We ran DFT-PBEsol on SnFe₃ (space group Pm-3m) and found that its unit-cell parameter a is 3.757 Å, its density is 8.962 g/cc, its avg. NN distance rNN is 2.657 Å and its minimum interatomic distance is 2.657 Å.

When the Hf_Ti defect in Ni₂Rh₄Ti₂B (space group I4/mmm) (1/8 substitution) is calculated with DFT (r2SCAN), the unit-cell parameter a is 5.563 Å, the unit-cell parameter c is 7.395 Å, the mean dopant-site bond length (CN = 12) is 2.766 Å and the per-atom volume change ΔV/V0 is 0.853 %.

We ran DFT (r2SCAN) on the Te_P defect (9-fold site) in IrTiP (space group P31m) (1/9 substitution) and found that its unit-cell parameter a is 6.282 Å, its unit-cell parameter c is 3.814 Å, its mean dopant-site bond length (CN = 9) is 2.662 Å and its per-atom volume change ΔV/V0 is 3.565 %.

We ran DFT (r2SCAN) on the Bi_Sn defect in SnGeSi₃ (space group R-3m) (1/6 substitution) and found that its unit-cell parameter a is 4.051 Å, its unit-cell parameter c is 49.74 Å, its mean dopant-site bond length (CN = 4) is 2.668 Å and its per-atom volume change ΔV/V0 is 0.689 %.